Calculated properties

tetragonal ZrTi<sub>4</sub>Tc<sub>3</sub> in #123 by a learned potential, harmonic, on a structure that the potential relaxed and DFT didn't => frequency of the softest zone-centre optic mode with a machine-learning interatomic potential (negative when imaginary) 58 cm⁻¹, MLIP highest zone-center phonon frequency without the non-analytical correction 317 cm⁻¹, phonon ω<sub>min</sub> over cell-doubling q (ML potential, < 0 if imaginary) 28 cm⁻¹, frequency of the most unstable phonon mode with a machine-learned interatomic potential (negative, or 0 if all modes are stable) 0 cm⁻¹, maximum phonon frequency (machine-learning potential) 319 cm⁻¹, first moment of the normalised phonon DOS from a machine-learned potential 185 cm⁻¹
CsHg4PbAs2 in P4/mmm, element: Cs by PET-MAD, harmonic, on a structure that the potential relaxed and DFT didn't => frequency of the softest zone-centre optic mode with a machine-learning interatomic potential (negative when imaginary) -15 cm⁻¹, MLIP highest zone-center phonon frequency without the non-analytical correction 126 cm⁻¹, phonon ω<sub>min</sub> over cell-doubling q (ML potential, < 0 if imaginary) -29 cm⁻¹, frequency of the most unstable phonon mode with a machine-learned interatomic potential (negative, or 0 if all modes are stable) -29 cm⁻¹, maximum phonon frequency (machine-learning potential) 149 cm⁻¹
tetragonal Hf<sub>2</sub>TaGe<sub>2</sub> in #127, element: Ge by a learned potential, harmonic, on a structure that the potential relaxed and DFT didn't => frequency of the softest zone-centre optic mode with a machine-learning interatomic potential (negative when imaginary) 90 cm⁻¹, MLIP highest zone-center phonon frequency without the non-analytical correction 273 cm⁻¹, phonon ω<sub>min</sub> over cell-doubling q (ML potential, < 0 if imaginary) 65 cm⁻¹, frequency of the most unstable phonon mode with a machine-learned interatomic potential (negative, or 0 if all modes are stable) 0 cm⁻¹, maximum phonon frequency (machine-learning potential) 278 cm⁻¹, first moment of the normalised phonon DOS from a machine-learned potential 162 cm⁻¹
orthorhombic K<sub>2</sub>LiCuSi<sub>4</sub> in #40 by a learned potential, harmonic, on a structure that the potential relaxed and DFT didn't => frequency of the softest zone-centre optic mode with a machine-learning interatomic potential (negative when imaginary) 38 cm⁻¹, MLIP highest zone-center phonon frequency without the non-analytical correction 486 cm⁻¹, phonon ω<sub>min</sub> over cell-doubling q (ML potential, < 0 if imaginary) 20 cm⁻¹, frequency of the most unstable phonon mode with a machine-learned interatomic potential (negative, or 0 if all modes are stable) 0 cm⁻¹, maximum phonon frequency (machine-learning potential) 488 cm⁻¹, first moment of the normalised phonon DOS from a machine-learned potential 205 cm⁻¹
orthorhombic GdIrH<sub>2</sub> in #63, element: H by a learned potential, harmonic, on a structure that the potential relaxed and DFT didn't => frequency of the softest zone-centre optic mode with a machine-learning interatomic potential (negative when imaginary) 93 cm⁻¹, MLIP highest zone-center phonon frequency without the non-analytical correction 1835 cm⁻¹, phonon ω<sub>min</sub> over cell-doubling q (ML potential, < 0 if imaginary) 52 cm⁻¹, frequency of the most unstable phonon mode with a machine-learned interatomic potential (negative, or 0 if all modes are stable) 0 cm⁻¹, maximum phonon frequency (machine-learning potential) 1841 cm⁻¹, first moment of the normalised phonon DOS from a machine-learned potential 669 cm⁻¹
tetragonal Ti<sub>2</sub>NiH<sub>2</sub> in #139, element: H by a learned potential, harmonic, on a structure that the potential relaxed and DFT didn't => frequency of the softest zone-centre optic mode with a machine-learning interatomic potential (negative when imaginary) 179 cm⁻¹, MLIP highest zone-center phonon frequency without the non-analytical correction 1347 cm⁻¹, phonon ω<sub>min</sub> over cell-doubling q (ML potential, < 0 if imaginary) 13 cm⁻¹, frequency of the most unstable phonon mode with a machine-learned interatomic potential (negative, or 0 if all modes are stable) -47 cm⁻¹, maximum phonon frequency (machine-learning potential) 1353 cm⁻¹
Ga2BAs2O8(AsO4) in I-4 by a learned potential, harmonic, on a structure that the potential relaxed and DFT didn't => frequency of the softest zone-centre optic mode with a machine-learning interatomic potential (negative when imaginary) 44 cm⁻¹, MLIP highest zone-center phonon frequency without the non-analytical correction 1038 cm⁻¹, phonon ω<sub>min</sub> over cell-doubling q (ML potential, < 0 if imaginary) 31 cm⁻¹, frequency of the most unstable phonon mode with a machine-learned interatomic potential (negative, or 0 if all modes are stable) 0 cm⁻¹, maximum phonon frequency (machine-learning potential) 1075 cm⁻¹, first moment of the normalised phonon DOS from a machine-learned potential 479 cm⁻¹
cubic Cs<sub>2</sub>PbPdCl<sub>6</sub> in #225, element: Cs by PET-OMAD, harmonic (on a structure that the potential relaxed and DFT didn't) => frequency of the softest zone-centre optic mode with a machine-learning interatomic potential (negative when imaginary) 41 cm⁻¹, MLIP highest zone-center phonon frequency without the non-analytical correction 273 cm⁻¹, phonon ω<sub>min</sub> over cell-doubling q (ML potential, < 0 if imaginary) -18 cm⁻¹, frequency of the most unstable phonon mode with a machine-learned interatomic potential (negative, or 0 if all modes are stable) -18 cm⁻¹, maximum phonon frequency (machine-learning potential) 273 cm⁻¹
NiIr2 in Cmcm, element: Ni by a learned potential, harmonic, on a structure that the potential relaxed and DFT didn't => frequency of the softest zone-centre optic mode with a machine-learning interatomic potential (negative when imaginary) 107 cm⁻¹, MLIP highest zone-center phonon frequency without the non-analytical correction 238 cm⁻¹, phonon ω<sub>min</sub> over cell-doubling q (ML potential, < 0 if imaginary) 66 cm⁻¹, frequency of the most unstable phonon mode with a machine-learned interatomic potential (negative, or 0 if all modes are stable) 0 cm⁻¹, maximum phonon frequency (machine-learning potential) 251 cm⁻¹, first moment of the normalised phonon DOS from a machine-learned potential 167 cm⁻¹
tetragonal Lu<sub>2</sub>GaPb<sub>5</sub> in #123, element: Lu by a learned potential, harmonic, on a structure that the potential relaxed and DFT didn't => frequency of the softest zone-centre optic mode with a machine-learning interatomic potential (negative when imaginary) 28 cm⁻¹, MLIP highest zone-center phonon frequency without the non-analytical correction 108 cm⁻¹, phonon ω<sub>min</sub> over cell-doubling q (ML potential, < 0 if imaginary) -25 cm⁻¹, frequency of the most unstable phonon mode with a machine-learned interatomic potential (negative, or 0 if all modes are stable) -25 cm⁻¹, maximum phonon frequency (machine-learning potential) 115 cm⁻¹
monoclinic Bi<sub>2</sub>O<sub>2</sub>BrCl<sub>3</sub> in #8 by PET-MAD, harmonic (on a structure that the potential relaxed and DFT didn't) => frequency of the softest zone-centre optic mode with a machine-learning interatomic potential (negative when imaginary) 31 cm⁻¹, MLIP highest zone-center phonon frequency without the non-analytical correction 485 cm⁻¹, phonon ω<sub>min</sub> over cell-doubling q (ML potential, < 0 if imaginary) 11 cm⁻¹, frequency of the most unstable phonon mode with a machine-learned interatomic potential (negative, or 0 if all modes are stable) 0 cm⁻¹, maximum phonon frequency (machine-learning potential) 501 cm⁻¹, first moment of the normalised phonon DOS from a machine-learned potential 184 cm⁻¹
monoclinic RhSi<sub>3</sub>As<sub>3</sub> in #8, element: Si by a learned potential, harmonic, on a structure that the potential relaxed and DFT didn't => frequency of the softest zone-centre optic mode with a machine-learning interatomic potential (negative when imaginary) 147 cm⁻¹, MLIP highest zone-center phonon frequency without the non-analytical correction 464 cm⁻¹, phonon ω<sub>min</sub> over cell-doubling q (ML potential, < 0 if imaginary) 93 cm⁻¹, frequency of the most unstable phonon mode with a machine-learned interatomic potential (negative, or 0 if all modes are stable) 0 cm⁻¹, maximum phonon frequency (machine-learning potential) 475 cm⁻¹, first moment of the normalised phonon DOS from a machine-learned potential 263 cm⁻¹